DFT results

LDA run on Y2Ni3P4 (P-4m2) finished: volume = 14.5 Å³/atom
r2SCAN+SOC run on Ba₂Ag₂AsSb (P-6m2, #187) finished: volume = 29.9 Å³/atom